Compound & Space group & System & Functional & Computed direct band gap [eV] \\
\hline
InAl3P2As2 & R3m & (11-20) surface, 4.0 Å film & HSE12+SOC & 3.097 \\
Li2TlCl3 & Immm & (010) face, film thickness 10.2 Å & HSE06 hybrid DFT & 5.095 \\
InAl2As3 & Cc & - & AM05 & 1.249 \\
Be2Zn3Se5 & R3m & - & vdW-DF2 & 1.707 \\